ordered CdSe0.5S0.5 (P3m1) was studied in r2SCAN+rVV10, where its spontaneous polarisation equals 50.8 μC/cm², its switching barrier upper bound equals 86.1 meV/atom, its polar well depth upper bound equals 86.1 meV/atom, its ideal switching field upper bound equals 24.8 MV/cm and its non-polar reference's energy above the crystal equals 86.1 meV/atom. Zn2In2S5 (P63mc) was studied in r2SCAN+rVV10, where its spontaneous polarisation equals 28.1 μC/cm², its switching barrier upper bound equals 45.2 meV/atom, its polar well depth upper bound equals 45.2 meV/atom, its ideal switching field upper bound equals 23.5 MV/cm and its non-polar reference's energy above the crystal equals 45.2 meV/atom. Na2Nb4O11 (Cc) was studied in r2SCAN, where its spontaneous polarisation equals 18.2 μC/cm², its switching barrier upper bound equals 1.5 meV/atom, its polar well depth upper bound equals 1.5 meV/atom, its ideal switching field upper bound equals 1.7 MV/cm and its non-polar reference's energy above the crystal equals 1.5 meV/atom. RbOH (Cmc21) was studied in r2SCAN, where its spontaneous polarisation equals 13.7 μC/cm², its switching barrier upper bound equals 18.0 meV/atom, its polar well depth upper bound equals 18.0 meV/atom, its ideal switching field upper bound equals 23.4 MV/cm and its non-polar reference's energy above the crystal equals 18.0 meV/atom. Within r2SCAN, La4O4SeS2 (Amm2) is found to have a spontaneous polarisation of 6.5 μC/cm², a switching barrier upper bound of 34.7 meV/atom, a polar well depth upper bound of 15.6 meV/atom, an ideal switching field upper bound of 195 MV/cm and a non-polar reference's energy above the crystal of 15.6 meV/atom. Within r2SCAN, Al2Se3 (aluminium selenide) (Cc) is found to have a spontaneous polarisation of 56.0 μC/cm², a switching barrier upper bound of 116 meV/atom, a polar well depth upper bound of 20.8 meV/atom, an ideal switching field upper bound of 49.3 MV/cm and a non-polar reference's energy above the crystal of 20.8 meV/atom.